Calculated properties

Cu2Ti3V(PO4)6 (P1, triclinic) by r2SCANh → calculated min. direct gap 0.29 eV, mass per unit volume 3.36 g cm⁻³, ΔE vs. competing phases 16 meV per atom
HoNi2B2 (C2/c, monoclinic), non-spin-polarized by DFT (r2SCAN) → ΔHf -0.62 eV atom⁻¹